Simulation summary

When a substitutional Hf impurity at the Zr site (Hf_{Zr}) (11-fold site) in Bi2Zr6As (P31m, No. 157) (1 of 18 replaced) is calculated with r²SCAN+SOC (remark: doubtful: it includes the strain energy of another functional's geometry), the energy of substitution is 0.48 eV.

We ran PET-OMat-S (machine-learned potential) on Sr substituting for Y (next to 6 Ag and 4 Au) in Y2AuAg3 (P4mm) (1 in 8) and found that its energy of substitution is 0.91 eV.

We ran optPBE-vdW on a substitutional Cd impurity at the Cu site (Cd_{Cu}) (6-fold site) in Cu7LaO12 (Im-3, No. 204) (1 of 14 replaced) (remark: doubtful: it includes the strain energy of another functional's geometry) and found that its energy of substitution is 0.13 eV.

We ran vdW-DF-C09 on a substitutional Bi impurity at the Pb site (Bi_{Pb}) (site 2 of 2) in Pb2IrLiO6 (R3, No. 146) (1 of 8 replaced) (remark: doubtful: it includes the strain energy of another functional's geometry) and found that its energy of substitution is -0.50 eV.

We ran PET-OMat-S (machine-learned potential) on a substitutional Mn impurity at the Co site (Mn_{Co}) (site 1 of 3) in Co5Hf2B4 (Fmmm, No. 69) (1 of 15 replaced) and found that its energy of substitution is 0.42 eV.

We ran LDA on a substitutional Bi impurity at the Te site (Bi_{Te}) (site 2 of 3) in HgCd4Se2Te3 (Cm, No. 8) (1 of 9 replaced) (remark: doubtful: it includes the strain energy of another functional's geometry) and found that its energy of substitution is 1.24 eV.

When Hf substituting for Ta (next to 4 Mo and 4 W) in Ta4W3Mo (Pmmm) (1 in 16) is calculated with HSE06, the energy of substitution is 0.93 eV.

When Bi substituting for Sn in La3SnO3 (C2/m) (1 in 4) is calculated with r²SCAN+SOC (remark: doubtful: it includes the strain energy of another functional's geometry), the energy of substitution is -0.85 eV.